First-principles data

Crystal	Theory	Remark	Thermodynamic threshold (T = 0 K) [eV]
F-atom loss on electron ionization of gaseous TaO₂F (products: TaO₂⁺ + F + 2 e⁻)	r2SCAN-D4//ωB97X-D3(BJ)	not checked against measurements	14.71
Cl-atom loss on electron ionization of gaseous TaCl₃Br₂ (products: TaCl₂Br₂⁺ + Cl + 2 e⁻)	B2GP-PLYP-D3(BJ)//ωB97X-D3(BJ)	not checked against measurements	10.56